First-principles data

compound & case & method & remark & solute segregation energy to the lowest-energy site from a substitutional site in bulk Mo (negative if bound) [eV] \\
\hline
Si-doped Σ9 (114)[1-10] symmetric tilt grain boundary in bcc Mo & 0.84 nm² per solute atom & DFT (PBEsol) & the same calculation in r2SCAN missed its lab check & -1.20 \\